| crystal | space group | functional | remark | K/G | longitudinal elastic wave velocity (v_l) [km/s] | shear sound velocity [km/s] | Debye velocity [km/s] | characteristic Debye temperature Θ [K] | lower limit of lattice thermal conductivity [W/(m·K)] |
|---|---|---|---|---|---|---|---|---|---|
| Sr2Pd6BAs | R-3m, #166 | r2SCAN | metallic, and in good metals electrons carry most of the heat | 3.19 | 4.30 | 2.02 | 2.27 | 256 | 0.66 |